Within HSE06 at r2SCAN's lattice, the V_As–Hᵢ complex in GaAs (charge +2, C3v symmetry) is found to have a bond length H-Ga (at the defect, 64-site cell, one k-point) of 1.612 Å.